According to r2SCAN+rVV10, LaInBiAs (P2_1/m, #11) has an incompressibility of 58 GPa.

At the DFT-PBEsol level, Co2Ni2ZnSi5 (P-3m1, #164) shows an incompressibility of 184 GPa.

According to r2SCAN+U, CrTiTaO6 (P4_2nm, #102) has an incompressibility of 235 GPa.

At the DFT (r2SCAN) level, SrGaO3 (Pm-3m, #221) shows an incompressibility of 151 GPa.